Q: What does CCSD(T)//ωB97X-D3(BJ) give for the loss of Cl⁻ from WSCl2 on gas-phase electron attachment to leave neutral WSCl (remark: not checked against measurements; a ground state's spin is unsure)?
A: The 0 K thermochemical threshold energy is 0.94 eV.